DFT results

C5H12CuIN2S in P-1 / r2SCAN+rVV10 / occupation n_2p per C atom 2.9 / centroid of the occupied C 2p PDOS (E_VBM = 0) -6.73 eV / occupation n_3p per S atom 4.4 / centroid of the occupied S 3p PDOS (E_VBM = 0) -4.20 eV / occupation n_5p per I atom 5.7 / centroid of the occupied I 5p PDOS (E_VBM = 0) -2.10 eV
Ta3TeIBr6 in P3m1 / r2SCAN+rVV10 / hole effective mass mh* in the (001) plane 8.0 m_e / c-axis hole effective mass 5.1 m_e